DFT results

hexagonal zirconium monoxide (P-62m) | DFT-r2SCAN | B_0 211 GPa
BiCsS2 (R3m) | PET-OMat-S (machine-learned potential) | B_0 35 GPa
fcc ruthenium metal | DFT-PBEsol | B_0 345 GPa [experiment: Ru (hexagonal, P63/mmc): bulk modulus 321 GPa]
PbTi3 (Pm-3m) | DFT-PBEsol | B_0 117 GPa
ClHSTi (R3m) | rVV10 | B_0 49 GPa
C7H3F2P (P2_1/m) | PET-MAD-S 1.6+D3(BJ) (machine-learned potential) | B_0 8 GPa
CdF6Rb2Zn (Fm-3m) | DFT-PBEsol | B_0 72 GPa
BrCl3Cs2Cu (I4mm) | DFT-PBEsol | B_0 18 GPa
GaInN4SnZn (Aem2), Cm-type order, 100% pairs of dissimilar atoms | PET-OMat-S (machine-learned potential) | B_0 135 GPa
Li3NbSeTe3 (R3m) | DFT-r2SCAN | B_0 9 GPa
Be8Ta3Ti (Fmmm) | DFT-r2SCAN | B_0 165 GPa
CaLa2O6Zr (R-3) | MACE-MPA-0 (machine-learned potential) | B_0 86 GPa